Calculated properties

At the harmonic transition-state theory on r²SCAN+rVV10//rev-vdW-DF2 level, AlF2I(a) → AlFI(a) + F(a) on the Al-terminated (110) face of Al3Ti (remark: the same calculation in rev-vdW-DF2 missed its lab check on barriers) shows a 200 °C forward rate constant, log10(k/s⁻¹) of 5.4, a 300 °C forward rate constant, log10(k/s⁻¹) of 6.7, a 400 °C forward rate constant, log10(k/s⁻¹) of 7.7, a base-10 logarithm of the per-site reverse rate constant in s⁻¹ at 300 °C and unit coverages of 11.0 and a log10 of the reactive sticking probability at 300 °C of 0.0.
According to harmonic transition-state theory on optB88-vdW//rev-vdW-DF2, the reaction Zn(C2H5)(acac)* → Zn(acac)* + C2H5* on Ru(0001) (acac: acetylacetonate) (remark: the same calculation in rev-vdW-DF2 missed its lab check on barriers) has a 200 °C forward rate constant, log10(k/s⁻¹) of 10.1, a 300 °C forward rate constant, log10(k/s⁻¹) of 10.6, a 400 °C forward rate constant, log10(k/s⁻¹) of 10.9, a base-10 logarithm of the per-site reverse rate constant in s⁻¹ at 300 °C and unit coverages of 9.4 and a log10 of the reactive sticking probability at 300 °C of 0.0.
According to harmonic transition-state theory on RPBE//rev-vdW-DF2, the reaction Si(CH3)(N(C(CH3)(NCH3))(CH3))* → SiN(C(CH3)(NCH3))(CH3)* + CH3* on Ir(111) has a 200 °C forward rate constant, log10(k/s⁻¹) of -3.1, a 300 °C forward rate constant, log10(k/s⁻¹) of -0.2, a 400 °C forward rate constant, log10(k/s⁻¹) of 1.8 and a base-10 logarithm of the per-site reverse rate constant in s⁻¹ at 300 °C and unit coverages of 2.6.
According to harmonic transition-state theory on RPBE//rev-vdW-DF2, RhF(ads) → Rh(ads) + F(ads) on N-covered Rh(111) (6.0 N atoms/nm²) (1.01 nm² cell) (remark: the layer has a lower arrangement that the search missed) has a 200 °C forward rate constant, log10(k/s⁻¹) of 1.7, a 300 °C forward rate constant, log10(k/s⁻¹) of 3.6, a 400 °C forward rate constant, log10(k/s⁻¹) of 4.9 and a base-10 logarithm of the per-site reverse rate constant in s⁻¹ at 300 °C and unit coverages of 8.7.
According to harmonic transition-state theory on RPBE//rev-vdW-DF2, the reaction Co(tmeda)Cl2* → Co(CH3N(CH2)CH2CH2N(CH3)CH3)Cl2* + H* on Si-terminated CoSi2(111) (tmeda: tetramethylethylenediamine) has a 200 °C forward rate constant, log10(k/s⁻¹) of 1.2, a 300 °C forward rate constant, log10(k/s⁻¹) of 3.2, a 400 °C forward rate constant, log10(k/s⁻¹) of 4.6, a base-10 logarithm of the per-site reverse rate constant in s⁻¹ at 300 °C and unit coverages of 7.7 and a log10 of the reactive sticking probability at 300 °C of -12.2.
At the harmonic transition-state theory on r²SCAN+rVV10//rev-vdW-DF2 level, the formation of Al(CH3CH(CH2)CH3)* and F* from Al(CH3CH(CH2)CH3)F* on the Al-terminated (110) facet of Al3Ta (remark: the same calculation in rev-vdW-DF2 missed its lab check on barriers) shows a 200 °C forward rate constant, log10(k/s⁻¹) of 5.4, a 300 °C forward rate constant, log10(k/s⁻¹) of 6.9 and a 400 °C forward rate constant, log10(k/s⁻¹) of 7.9.
According to harmonic transition-state theory on rev-vdW-DF2, Ti(NH2)Cl3* dissociation to Ti(NH2)Cl2* + Cl* on the TiN(100) surface exposing both N and Ti (remark: this method missed its lab check on barriers) has a 200 °C forward rate constant, log10(k/s⁻¹) of 1.0, a 300 °C forward rate constant, log10(k/s⁻¹) of 3.2, a 400 °C forward rate constant, log10(k/s⁻¹) of 4.7 and a base-10 logarithm of the per-site reverse rate constant in s⁻¹ at 300 °C and unit coverages of 10.9.
At the harmonic transition-state theory on RPBE//rev-vdW-DF2 level, the reaction Mo(acac)3* + O* → Mo(acac)2* + CH3C(O)2CHC(CH3)O* on Mo(110) (acac: acetylacetonate) (remark: a much lower path may exist; only an estimate, as no saddle converged) shows a log₁₀(k_1/s⁻¹), forward step, per site with θ = 1 for each adsorbed reactant, T = 200 °C of -6.8, a log₁₀(k_1/s⁻¹), forward step, per site with θ = 1 for each adsorbed reactant, T = 300 °C of -3.2, a log₁₀(k_1/s⁻¹), forward step, per site with θ = 1 for each adsorbed reactant, T = 400 °C of -0.8 and a base-10 logarithm of the per-site reverse rate constant in s⁻¹ at 300 °C and unit coverages of 5.3.